First-principles data

Si2Cl6* → 2 SiCl3* on Si-terminated C54 TiSi2(111) with 3.7 N(CH3)2/nm² preadsorbed (simulation cell of 1.36 nm² in the surface plane) was studied in r²SCAN+rVV10//rev-vdW-DF2 (remark: the same calculation in rev-vdW-DF2 missed its lab check on clean surfaces' barriers; only an estimate, as no saddle converged), where its transition-state energy relative to the adsorbed reactant equals 2.44 eV and its apparent activation barrier, referenced to the gas-phase reactant equals 1.93 eV. the reaction Ni(CH2CHCH2)(Cp)* → Ni(CH2CHCH)(Cp)* + H* on Ni/Si-terminated NiSi(111) precovered with 1.9 (Cp) per nm² (simulation cell of 1.54 nm² in the surface plane) was studied in r²SCAN+rVV10//rev-vdW-DF2 (remark: the same calculation in rev-vdW-DF2 missed its lab check on clean surfaces' barriers), where its transition-state energy relative to the adsorbed reactant equals 0.83 eV and its apparent activation barrier, referenced to the gas-phase reactant equals -1.35 eV. the reaction RhCp(CO)2* → Rh(CO)2* + (Cp)* on Rh(211) precovered with 7.3 CO per nm² (simulation cell of 1.78 nm² in the surface plane) was studied in r²SCAN+rVV10//rev-vdW-DF2 (remark: the same calculation in rev-vdW-DF2 missed its lab check on clean surfaces' barriers; the barrier may be too high, as the path starts above the reactants' lowest state; the slab's lower magnetic state isn't used), where its transition-state energy relative to the adsorbed reactant equals 0.76 eV and its apparent activation barrier, referenced to the gas-phase reactant equals -3.35 eV. SiI2N(CH3)2* → N(CH3)2* + SiI2* on the Si-terminated ZrSi2(021) surface (c < a < b) was studied in RPBE//rev-vdW-DF2 (remark: the barrier may be too low, as DFT didn't follow the whole path), where its transition-state energy relative to the adsorbed reactant equals 0.35 eV. the reaction Ir(EtCp)(chd)* → Ir(chd)* + (EtCp)* on Ir(211) precovered with 7.7 NH per nm² (1.82 nm² cell, chd: 1,3-cyclohexadiene) was studied in rev-vdW-DF2 (remark: this method missed its lab check on clean surfaces' barriers; an adsorbate's ring lies on the surface, and has nearly left its metal), where its transition-state energy relative to the adsorbed reactant equals 0.41 eV. *HCOOH → *HCOO + *H on C6H6*-precovered Mo(321), 1.2 C6H6* nm⁻² (simulation cell of 1.67 nm² in the surface plane) was studied in RPBE//rev-vdW-DF2, where its transition-state energy relative to the adsorbed reactant equals 0.92 eV and its activation barrier for the back reaction starting from separately adsorbed products equals 2.30 eV. the reaction Sc(acac)3* → Sc(CH3C(O)CHC(CH2)O)(acac)2* + H* on Al/Sc-terminated Al3Sc(111) precovered with 1.5 acac per nm² (2.03 nm² cell, acac: acetylacetonate) was studied in r²SCAN+rVV10//rev-vdW-DF2 (remark: the same calculation in rev-vdW-DF2 missed its lab check on clean surfaces' barriers; the barrier may be too high, as the path starts above the reactants' lowest state; the layer rearranges into a higher form than its reference, and a lower one may exist), where its transition-state energy relative to the adsorbed reactant equals 1.20 eV and its apparent activation barrier, referenced to the gas-phase reactant equals -1.30 eV. the reaction Mo(N(CH3)2)4* → Mo(CH3NCH2)(N(CH3)2)3* + H* on Si-terminated tetragonal MoSi2(112) precovered with 6.1 Cl per nm² (simulation cell of 1.65 nm² in the surface plane) was studied in rev-vdW-DF2 (remark: this method missed its lab check on clean surfaces' barriers; the surface itself rearranges; includes a transfer of charge that depends on the cell, and is probably overstated; the layer rearranges into a higher form than its reference, and a lower one may exist; the search may have missed a lower arrangement of the layer; may include a further rebuilding of the surface), where its transition-state energy relative to the adsorbed reactant equals 1.18 eV. the reaction Al(C2H5)3* → Al(C2H5)2* + C2H5* on Al-terminated Al3Ta(110) precovered with 5.7 Br per nm² (1.4 nm² cell) was studied in rev-vdW-DF2 (remark: this method missed its lab check on clean surfaces' barriers; an adsorbed state may be short-lived; the barrier may be far too high, as the path may not begin at the reactant's lowest pose; the layer rearranges into a higher form than its reference, and a lower one may exist; only an estimate, as no saddle converged), where its transition-state energy relative to the adsorbed reactant equals 0.45 eV. the reaction C2H2* → 2 CH* on Al/Cu-terminated θ-CuAl2(101) was studied in RPBE//rev-vdW-DF2 (remark: the saddle has no imaginary mode on a rigid slab), where its transition-state energy relative to the adsorbed reactant equals 1.75 eV and its apparent activation barrier, referenced to the gas-phase reactant equals 0.30 eV. Within r²SCAN+rVV10//rev-vdW-DF2, SiHCl3* → SiHCl2* + Cl* on Si-terminated CoSi2(111) with 9.0 Cl nm⁻² preadsorbed (simulation cell of 1.12 nm² in the surface plane) (remark: the same calculation in rev-vdW-DF2 missed its lab check on clean surfaces' barriers; the surface itself rearranges; the barrier may be too high, as the path starts above the reactants' lowest state; the saddle has no imaginary mode on a rigid slab; may include a further rebuilding of the surface; the saddle is mainly another motion than the bond's breaking) is found to have a transition-state energy relative to the adsorbed reactant of 3.47 eV. the reaction Al(C2H5)2(EtCp)* → Al(C2H5)2* + (EtCp)* on Al-terminated NiAl(100) was studied in optB88-vdW//rev-vdW-DF2 (remark: the same calculation in rev-vdW-DF2 missed its lab check; an adsorbate's ring lies on the surface, and has nearly left its metal), where its transition-state energy relative to the adsorbed reactant equals 0.67 eV. the dissociation of adsorbed CHC to adsorbed C2 and H on Sc/Si-terminated ScSi(010) (unit cell with c < a < b) was studied in r²SCAN+rVV10//rev-vdW-DF2 (remark: the same calculation in rev-vdW-DF2 missed its lab check), where its transition-state energy relative to the adsorbed reactant equals 0.86 eV. the elementary step SiCl4(ads) → SiCl3(ads) + Cl(ads) on CO-precovered (5.7 nm⁻²) δ-Ni2Si(100) with Ni termination, indexed in the b < a < c setting (simulation cell of 1.05 nm² in the surface plane) was studied in rev-vdW-DF2 (remark: this method missed its lab check on clean surfaces' barriers; the layer rearranges into a higher form than its reference, and a lower one may exist), where its transition-state energy relative to the adsorbed reactant equals 0.65 eV. the bond scission of adsorbed OC(O)CHC(O)O that gives OC(O)CC(O)O* and H* on platinum (111) was studied in r²SCAN+rVV10//rev-vdW-DF2 (remark: the same calculation in rev-vdW-DF2 missed its lab check), where its transition-state energy relative to the adsorbed reactant equals 0.90 eV. Within rev-vdW-DF2, the reaction Ru(C2H5)Cp(CO)2* → Ru(cyclo[CCHCHCHCH])(C2H5)(CO)2* + H* on Ru(0001) precovered with 5.0 O per nm² (1.59 nm² cell) (remark: this method missed its lab check on clean surfaces' barriers) is found to have a transition-state energy relative to the adsorbed reactant of 0.49 eV.